Simulation summary

Within PBEsol, Fe2InSi (P4/mmm, no. 123) (collinear AFM, moments changing sign from one (110) plane to the next) is found to have a theoretical density of 8.462 g cm⁻³ and an average nearest-neighbour interatomic distance of 2.460 angstrom. Within r2SCAN, Mn2FePd9 (P-3m1, no. 164) is found to have a theoretical density of 10.60 g cm⁻³, an average nearest-neighbour interatomic distance of 2.733 angstrom, a length of lattice vector a of 5.495 angstrom, a c-axis lattice parameter of 6.732 angstrom and an avg. NN distance at the Pd site (12 neighbors) of 2.748 angstrom. Within HSE06, Sr2Bi2O2Se3 (C2/m, no. 12) is found to have a theoretical density of 6.413 g cm⁻³, an average nearest-neighbour interatomic distance of 2.444 angstrom, a length of lattice vector a of 13.60 angstrom, a b-axis length of 4.093 angstrom, a c-axis lattice parameter of 9.621 angstrom and a lattice angle β of the conventional cell of 123.5 °. SrSnO2Br2 (P4mm, no. 99) was studied in r2SCAN+rVV10, where its theoretical density equals 5.375 g cm⁻³, its average nearest-neighbour interatomic distance equals 2.510 angstrom, its length of lattice vector a equals 3.841 angstrom, its c-axis lattice parameter equals 8.336 angstrom and its avg. NN distance at the Sr site (4 neighbors) equals 2.518 angstrom. Within r2SCAN, LaScAl2O6 (P-3m1, no. 164) is found to have a theoretical density of 4.680 g cm⁻³, an average nearest-neighbour interatomic distance of 1.931 angstrom, a length of lattice vector a of 3.449 angstrom, a c-axis lattice parameter of 11.50 angstrom and an avg. NN distance at the Sc site (6 neighbors) of 2.184 angstrom. Within PBEsol, V2FeCo3 (C2, no. 5) is found to have a theoretical density of 8.432 g cm⁻³, an average nearest-neighbour interatomic distance of 2.453 angstrom, a length of lattice vector a of 4.288 angstrom, a b-axis length of 7.595 angstrom, a c-axis lattice parameter of 4.271 angstrom and a lattice angle β of the conventional cell of 108.7 °. Na2HgSnSSe3 (Cm, no. 8) was studied in PBEsol, where its theoretical density equals 4.934 g cm⁻³, its average nearest-neighbour interatomic distance equals 2.608 angstrom, its length of lattice vector a equals 7.852 angstrom, its b-axis length equals 8.261 angstrom, its c-axis lattice parameter equals 6.940 angstrom and its lattice angle β of the conventional cell equals 108.5 °. Cu6AlGe (P4/mmm) was studied in r2SCAN, where its theoretical density equals 8.187 g cm⁻³, its average nearest-neighbour interatomic distance equals 2.578 angstrom, its length of lattice vector a equals 3.646 angstrom, its c-axis lattice parameter equals 7.335 angstrom and its avg. NN distance at the Al site (12 neighbors) equals 2.580 angstrom.